Computed values

1. BaSn3O4 (P-62c), at 300 K: r2SCAN frequency at 50% cumulative lattice thermal conductivity for 100 nm grains 47 cm-1, frequency at 90% cumulative lattice thermal conductivity for 100 nm grains 202 cm-1
2. CuGaGeS4 (I-4, tetragonal), at 300 K: r2SCAN frequency at 50% cumulative lattice thermal conductivity for 100 nm grains 59 cm-1, frequency at 90% cumulative lattice thermal conductivity for 100 nm grains 89 cm-1